La3GeI3 (I4132, No. 214) by r2SCAN+rVV10 → density 5.71 g/cm³, E_compound − E_competing phases -37 meV per atom, crystal binding energy relative to isolated atoms 4.51 eV atom⁻¹, D(E_F) 0.41 per eV per atom